First-principles data

tetragonal Ta2Se (space group P4/nmm, #129), neutral interstitial B atom (B_i), supercell size: 24 atoms, chemical potential limit: Ta-rich by PET-OMat-S (machine-learned potential) (remark: doubtful: it includes the strain energy of another functional's geometry) → ΔE_f 1.00 eV
Na2CoAlO4 (space group C2/m), neutral O vacancy (next to 2 Al and 1 Co), 32-atom cell, from the pure elements by GGA-PBEsol → ΔE_f 5.19 eV
monoclinic ordered TiSi0.5Ge0.5 (space group C2/m, #12), neutral Ge monovacancy (V_Ge), 32 atoms per supercell, pure elements as reference by PET-OMAD-S (machine-learned potential) → ΔE_f 2.13 eV
In2Al2P3As (space group Amm2), neutral Al vacancy (next to 2 As and 2 P), 32-atom cell, from the pure elements by r2SCAN+D3(BJ)-ATM → ΔE_f 4.81 eV